formula & space group & case & theory & remark & binding-energy shift of the Zn 2p photoemission peak from its position in the defect-free material [eV] \\
\hline
InGaZnO4 & P2/m & Sn on Ga's site next to Zn on Ga's site, Ga and Zn ordered in rows, charge 0, atom: Zn with 5 O at 1.97 to 2.38 Å, part of the defect & HSE06 ΔSCF on r2SCAN geometries & such values missed their lab check, which had only other elements & -0.05 \\